With GGA-PBEsol, we obtain for monoclinic CuAg$_3$Ga$_2$Al$_2$Te$_8$ (C2, monoclinic) an energy of mixing from Cu2GaAlTe4 and Ag2GaAlTe4 in the I-42m structure of 3.191 meV/atom.